Simulation summary

| Compound | Space group | System | Theory | Remark | Electrical resistivity at 300 K [uOhm cm] | experiment |
|---|---|---|---|---|---|---|
| Zr2CAs | P6_3/mmc, hexagonal | - | DFT (PBEsol) | - | 58 | - |
| BaCd5 | P6/mmm, hexagonal | on the lattice of BaAg5 | DFT (PBEsol) | - | 16 | - |
| TaAu3 | P4/mmm, tetragonal | - | DFT (r2SCAN) | - | 12 | - |
| TaTiW2 | Imm2, orthorhombic | - | DFT (r2SCAN) | - | 16 | - |
| LaCuAl | P-62m | - | DFT (PBEsol) | - | 95 | - |
| Mo6PtAg | Pm-3 | - | DFT (PBEsol) | - | 47 | - |
| Ti2VGe6 | C222 | - | DFT (r2SCAN) | - | 23 | - |
| Ru2Al7 | P-31m, trigonal | - | DFT (r2SCAN) | doubtful | 22 | - |
| YRu6P4 | P-6m2, hexagonal | - | DFT (PBEsol) | - | 36 | - |
| YCoC2 | Amm2, orthorhombic | - | DFT (PBEsol) | - | 47 | - |
| HfPtCuIn | F-43m, cubic | - | DFT (r2SCAN) | - | 47 | - |
| BaNiSn2 | R-3m, rhombohedral | - | DFT (r2SCAN) | - | 21 | - |
| LaB2C2 | P4/mbm, tetragonal | - | DFT (PBEsol) | - | 14 | - |
| Pd6InSn | Fm-3m | - | DFT (r2SCAN) | - | 22 | - |
| Y3IrPd2Al3 | P-62m, hexagonal | - | DFT (PBEsol) | - | 38 | - |
| ordered Hf0.5Zr1.5CN | Pmmm, orthorhombic | on the lattice of HfTi3C2N2 | DFT (PBEsol) | - | 7 | - |
| Ru2Pt | P-62m | on the lattice of Ru2Ni | DFT (r2SCAN) | - | 15 | - |
| Pd5Mg | P-62m | - | DFT (r2SCAN) | - | 21 | - |
| ordered TiTa0.5Nb0.5C2 | P4mm, tetragonal | - | DFT (PBEsol) | - | 18 | - |
| ordered Hf0.5Ti0.5N | I4_1/amd, tetragonal | - | DFT (r2SCAN) | - | 27 | - |
| IrCu4Al5 | P4/m | - | DFT (PBEsol) | - | 16 | - |
| Ag | Fm-3m, cubic | +3% biaxial strain in the (111) plane | DFT (PBEsol) | - | 2 | unstrained Ag (cubic, Fm-3m): resistivity 1.59 μΩ cm (293 K) |
| Mg2Sn | P6_3/mmc, hexagonal | on the lattice of Mg2Ga | DFT (PBEsol) | - | 7 | - |
| Zr5C2N3 | P-6m2, hexagonal | - | DFT (r2SCAN) | - | 61 | - |